First-principles data

bare Cu(110), reaction Ru(tmm)(CO)3 → Ru(tmm)(CO)2* + CO* (Ru(tmm)(CO)3 = tricarbonyl(trimethylenemethane)ruthenium) at a full inhibitor layer of aniline (bound by aniline → C6H6N* + ½ H2; 3.7 per nm²), less one molecule per cell,, 1.08 nm² cell by rev-vdW-DF2//r2SCAN+rVV10 (remark: not checked against measurements; the inhibitors move aside, over an unknown barrier) → energy change of reaction from isolated reactants to adsorbed products -0.06 eV
AlN(0001), with NH2 on three in four of the top Al atoms and NH3 on the rest, carrying the product of N-H* + Ru(acac)2(CO)2 → N-Ru(acac)(CO)2* + Hacac, reaction Ru(acac)(CO)2* + H2 → RuH(CO)2* + Hacac, 1.00 nm² cell by r2SCAN+rVV10 (remark: not checked against measurements; the polar slab has an unscreened field; the precursor's own reaction is doubtful) → energy change of reaction from isolated reactants to adsorbed products -0.52 eV, net reaction energy with reactants and products at infinite separation 0.34 eV, energy required to desorb the gaseous product 0.85 eV
methylated amorphous SiO2 (a model of SiOCH), with 2.8 Si-CH3 and 1.4 OH per nm², carrying the product of O-H* + Mo(NMe2)4 → O-Mo(NMe2)3* + HNMe2, reaction Mo(NMe2)3* + H2 → MoH(NMe2)2* + HNMe2, 1.45 nm² cell by ωB97M-V//r2SCAN+rVV10 (remark: not checked against measurements; a structure isn't fully relaxed; one patch of a glass that a learned potential made; the reference surface isn't in its lowest form; the reference surface relaxed to a lower form; the slab may have a lower form) → energy change of reaction from isolated reactants to adsorbed products -0.33 eV, net reaction energy with reactants and products at infinite separation 0.60 eV, energy required to desorb the gaseous product 0.93 eV
clean TiN(100), reaction C2H5S* + H2 → EtSH + H* at a full inhibitor layer of ethanethiol (bound by EtSH → C2H5S* + ½ H2; 5.0 per nm²), in-plane cell area 1.78 nm² by optB88-vdW//r2SCAN+rVV10 (remark: r2SCAN+rVV10 missed its lab check on layers' densities and losses) → net reaction energy with reactants and products at infinite separation 1.71 eV
β-Si3N4(0001) terminated with 6.0 Cl/nm² and 6.0 NH/nm², reaction N-H* + HfCl4 → N-HfCl3* + HCl, in-plane cell area 1.50 nm² by ωB97M-V//r2SCAN+rVV10 (remark: not checked against measurements) → energy change of reaction from isolated reactants to adsorbed products 1.59 eV, net reaction energy with reactants and products at infinite separation 1.75 eV, energy required to desorb the gaseous product 0.16 eV
amorphous Al2O3 with 7.2 OH per nm², reaction Mo(CO)6 → Mo(CO)5* + CO at a full inhibitor layer of octylphosphonic acid (bound by OctPO3H2 → OctPO3H2*; 4.5 per nm²), less one molecule per cell,, 1.11 nm² cell by optB88-vdW//r2SCAN+rVV10 (remark: not checked against measurements; one patch of a glass that a learned potential made; the reference layer relaxed to a lower form; the slab has a lower form) → energy change of reaction from isolated reactants to adsorbed products 1.03 eV
clean W(110), reaction MoO2Br2 → MoO2Br* + Br* at a full inhibitor layer of bis(dimethylamino)dimethylsilane (bound by SiMe2(NMe2)2 → SiC4H12N* + C2H6N*; 1.3 per nm²), in-plane cell area 1.48 nm² by r2SCAN+rVV10 (remark: not checked against measurements; other bonds change too; the inhibitors move aside, over an unknown barrier) → energy change of reaction from isolated reactants to adsorbed products -4.69 eV
a-HfO2 (6.7 OH/nm²), reaction Hf(NMe2)4 → HfC8H24N4(H)* (in which the surface's O-H bond parts, with what it took from the surface in brackets; Hf(NMe2)4 = tetrakis(dimethylamido)hafnium) at a full inhibitor layer of pinacolborane (bound by HBpin + H* → BC6H12O2* + H2; 3.3 per nm²), in-plane cell area 1.19 nm² by HSE06-D3(BJ)//r2SCAN+rVV10 (remark: not checked against measurements; one patch of a glass that a learned potential made) → energy change of reaction from isolated reactants to adsorbed products 1.66 eV
bare cubic TaN(100), distorted, reaction Ru(dmbd)(CO)3 → RuC9H10O3* (in which its C bonds to the surface's N; Ru(dmbd)(CO)3 = tricarbonyl(2,3-dimethylbutadiene)ruthenium), 1.54 nm² cell by RPBE//r2SCAN+rVV10 (remark: not checked against measurements; a structure isn't fully relaxed; its electronic state is in doubt; the ideal slab's distortion is peculiar to this cell) → energy change of reaction from isolated reactants to adsorbed products -0.40 eV
amorphous MoO3 with 4.1 OH per nm² (a model of molybdenum's native oxide), carrying the product of O-H* + MoOF4 → O-MoOF3* + HF, reaction MoOF3* + H2 → MoHF3(OH)*, 1.46 nm² cell by HSE06-D3(BJ)//r2SCAN+rVV10 (remark: not checked against measurements; one patch of a glass that a learned potential made; the precursor's own reaction is doubtful) → energy change of reaction from isolated reactants to adsorbed products 1.02 eV
H-capped silicon (100)-(2×1) surface, one H on each atom of the dimers, reaction MoO2(acac)2 → MoC10H14O5* + O* (MoO2(acac)2 = bis(acetylacetonato)dioxomolybdenum), in-plane cell area 2.36 nm² by optB88-vdW//r2SCAN+rVV10 (remark: not checked against measurements; other bonds change too) → energy change of reaction from isolated reactants to adsorbed products -1.78 eV
H/Si0.5Ge0.5(100)-(2×1) (two H per dimer, one on each atom), reaction Si-H* + Hf(NEtMe)4 → Si-Hf(NEtMe)3* + HNEtMe (Hf(NEtMe)4 = tetrakis(ethylmethylamido)hafnium), in-plane cell area 1.22 nm² by HSE06-D3(BJ)//r2SCAN+rVV10 (remark: not checked against measurements; one random arrangement of the alloy) → energy change of reaction from isolated reactants to adsorbed products -0.85 eV, net reaction energy with reactants and products at infinite separation -0.46 eV, ΔE_rxn (separated reactants → separated products, surface annealed) -0.59 eV, energy required to desorb the gaseous product 0.39 eV
a-Ta2O5 (4.7 OH nm⁻²) bearing Ru(chd)(CO)2* from Ru(chd)(CO)3 → Ru(chd)(CO)2* + CO, reaction Ru(chd)(CO)2* + H2 → Ru(chd)(CO)(H2)* + CO, in-plane cell area 1.27 nm² by r2SCAN+rVV10 (remark: not checked against measurements; one patch of a glass that a learned potential made; the precursor's own reaction is doubtful; the slab has a lower form) → energy change of reaction from isolated reactants to adsorbed products 1.14 eV, net reaction energy with reactants and products at infinite separation 1.49 eV, energy required to desorb the gaseous product 0.35 eV
a-InGaZnO4 (6.9 OH/nm²), reaction Ru(tmm)(CO)3 → Ru(tmm)(CO)2* + CO (Ru(tmm)(CO)3 = tricarbonyl(trimethylenemethane)ruthenium) at a full inhibitor layer of aniline (bound by aniline + OH* → C6H6N* + H2O; 4.3 per nm²), less one molecule per cell,, in-plane cell area 1.16 nm² by rev-vdW-DF2//r2SCAN+rVV10 (remark: not checked against measurements; one patch of a glass that a learned potential made; the slab has a lower form) → energy change of reaction from isolated reactants to adsorbed products 2.31 eV, net reaction energy with reactants and products at infinite separation 1.58 eV
disordered RuO2 layer on Ru(0001), with 3.8 OH per nm² (a model of ruthenium's native oxide), reaction hexyne → C6H9* + H* (by C-H scission; hexyne = 3-hexyne), in-plane cell area 1.57 nm² by RPBE//r2SCAN+rVV10 (remark: not checked against measurements; its electronic state is in doubt; one patch of a glass that a learned potential made) → energy change of reaction from isolated reactants to adsorbed products 0.93 eV
clean Mo(110), reaction Ta(NtBu)(NMe2)3 → Ta(NtBu)(NMe2)2* + NMe2* (Ta(NtBu)(NMe2)3 = (tert-butylimido)tris(dimethylamido)tantalum) at a full inhibitor layer of aniline (bound by aniline → C6H6N* + ½ H2; 2.6 per nm²), less one molecule per cell,, in-plane cell area 1.54 nm² by optB88-vdW//r2SCAN+rVV10 (remark: not checked against measurements) → energy change of reaction from isolated reactants to adsorbed products -1.63 eV